Computed values

triclinic SiGeN2O (#1), (001) in-plane biaxial strain of -0.75% by GGA-PBEsol → softest optical mode frequency at q = 0 (negative if unstable) 142.5 cm^-1
Ir4P4TeSe3 (R3) by GGA-PBEsol → Debye temperature ΘD from the average sound velocity 427.9 K
hexagonal BiTeF (#186), (0001) in-plane biaxial strain of -1% by AM05 → theoretical minimum direct band gap 1.575 eV
monoclinic ordered Mg0.4Cd0.4Hg0.2Se0.2Te0.8 (#8), (010) in-plane biaxial strain of -2% by GGA-PBEsol → softest optical mode frequency at q = 0 (negative if unstable) 20.60 cm^-1
monoclinic VGaO4 (#13), fixed GaTaO4 cell by r²SCAN → softest optical mode frequency at q = 0 (negative if unstable) -54.94 cm^-1
rhombohedral Zr3Si3N8 (#166) by MACE-MPA-0 (machine-learned potential) → enthalpy of formation -0.99 eV/atom
tetragonal PtSr2H4 (#139), (001) in-plane biaxial strain of -2% by SevenNet-l3i5 (machine-learned potential) (remark: without LO-TO splitting) → ω_max(Γ) 1951 cm^-1
RbKNa2SeS (Imm2) by HSE → atomic volume 28.7 Å³/atom